Calculated properties

With r2SCAN+rVV10, we obtain for YZrIrO6 (space group Pca21) a calculated density of 7.29 g/cc, a formation energy with respect to competing phases of 49 meV per atom and a cohesive energy of 6.56 eV atom⁻¹.
With r²SCAN, we obtain for ZnHfSi2 (space group P42/mmc) a calculated density of 8.03 g/cc, a formation energy with respect to competing phases of 202 meV per atom, a cohesive energy of 4.52 eV atom⁻¹ and a N(E_F) of 0.39 per eV per atom.
Calculations on AlFeB4 (space group P6/mmm) with r²SCAN yield a calculated density of 4.26 g/cc, a cohesive energy of 5.57 eV atom⁻¹ and a N(E_F) of 0.132 per eV per atom.
Calculations on LaTa5N4 (space group Pca21) with r²SCAN yield a calculated density of 12.51 g/cc, a formation energy with respect to competing phases of 103 meV per atom, a cohesive energy of 7.41 eV atom⁻¹ and a N(E_F) of 0.35 per eV per atom.
With r²SCAN, we obtain for Ag2Sr2O3 (space group Fdd2) a calculated density of 5.99 g/cc, a formation energy with respect to competing phases of 32 meV per atom and a cohesive energy of 4.33 eV atom⁻¹.
With r²SCAN, we obtain for Mo3Cu2TeS4 (space group P6/mmm) a calculated density of 4.70 g/cc, a cohesive energy of 4.08 eV atom⁻¹ and a N(E_F) of 0.248 per eV per atom.
Calculations on W3CuY4Ba8O24 (space group I4/mmm) with r2SCAN+U yield a calculated density of 6.80 g/cc and a formation energy with respect to competing phases of 19 meV per atom.
Calculations on Ti3HfO5 (space group Cc) with r2SCAN+U yield a calculated density of 6.53 g/cc.
With r²SCAN, we obtain for Mn4Hf (space group I4/m) a calculated density of 8.36 g/cc, a formation energy with respect to competing phases of 142 meV per atom, a cohesive energy of 3.83 eV atom⁻¹ and a N(E_F) of 0.89 per eV per atom.
Calculations on Ir2CoS5 (space group C2/m) with r2SCAN+rVV10 yield a calculated density of 7.62 g/cc, a formation energy with respect to competing phases of 65 meV per atom, a cohesive energy of 4.92 eV atom⁻¹ and a N(E_F) of 0.39 per eV per atom.
Calculations on ScTa3Fe6Co2 (space group P3m1) with r²SCAN yield a calculated density of 10.59 g/cc, a cohesive energy of 5.55 eV atom⁻¹ and a N(E_F) of 0.877 per eV per atom.
With r²SCAN, we obtain for SnRhFe2Ti2 (space group P-3m1) a calculated density of 8.28 g/cc, a formation energy with respect to competing phases of 102 meV per atom, a cohesive energy of 4.93 eV atom⁻¹ and a N(E_F) of 0.34 per eV per atom.